Calculated properties

According to HSEsol, W3TiSe4Te4 [Pmm2, #25] has a density of states within about 0.4 eV of the Fermi level of 0.234 states/eV per atom.

At the DFT (PBEsol) level, GaAlBNAs2 [Cm, #8] shows a density of states within about 0.4 eV of the Fermi level of 0.081 states/eV per atom.